Simulation summary

trigonal In2AlP3 in P3m1, no. 156, on the lattice of In2AlAs3 by PBEsol => elastic Debye temperature 334.9 K
LiZnAlF6 in P312 by PW91 => elastic Debye temperature 503.1 K